Computed values

- CsLiCrO4 (lithium cesium chromate) in F-43m, no. 216: PET-MAD-S 1.6 (machine-learned potential) volume per atom 18.9 Å3/atom
- YRe2SiC in Cmcm: DFT (PBEsol) volume per atom 15.3 Å3/atom
- Ga2Ge4O11 in P-1, on the lattice of In2Ge4O11: r²SCAN+rVV10 hole effective mass (harmonic mean over directions) 3.900 m0
- MgO2Zn in Cm, no. 8, under uniaxial strain of +1.5% in the [100] direction: PET-OMAD-S (machine-learned potential) volume per atom 11.9 Å3/atom
- H5LiNa4 in I4/mmm, no. 139: r2SCAN meta-GGA calculated minimum direct energy gap 4.489 eV
- Ga3InO6 in R32, no. 155: SevenNet-l3i5 (machine-learned potential) volume per atom 10.8 Å3/atom
- GeO6Si2 in C222, no. 21: PBE+D3(BJ) calculated Eg 4.47 eV
- AsGaIn2P2 in Imm2, no. 44: WC volume per atom 24.5 Å3/atom
- Li2MgO7Ta2 in I4/mmm, no. 139: DFT (PBEsol) calculated Eg 2.08 eV
- Ge2SiSn in Cm, no. 8, under biaxial strain of -1% in the (100) plane: PET-OMAD-S (machine-learned potential) E_strain 1.821 meV atom⁻¹, avg. in-plane stress (+ = tension) -1.201 GPa
- Al3CuNb2Ru4 in Amm2, no. 38, under biaxial strain of -0.8% in the (010) plane: DFT-LDA volume per atom 13.8 Å3/atom
- CoIrRu2CuAl5 in Pm: DFT (PBEsol) ⟨dNN⟩ (Ru site, 8-fold coordination) 2.543 angstrom